First-principles data

Na2Hf(OH)6 (space group R-3) by r2SCAN+rVV10 -> shear modulus G 25.0 GPa, Young modulus 61.4 GPa, Poisson's ratio 0.23, density 3.84 g/cm3, modulus of hydrostatic compression 37.0 GPa, universal anisotropy index A^U 0.34
Ta4Ga2N (space group Pbam) by r2SCAN meta-GGA -> resistivity–mean free path product along the worst axis 38.8 ×10⁻¹⁶ Ω m²